At the TPSS level, B2La4N2O3 (space group Cm) (remark: doubtful: it includes the strain energy of another functional's geometry) shows a mixing enthalpy with respect to C2/m La4B2N5 and C2/m La4B2O5 of -78.86 meV per atom.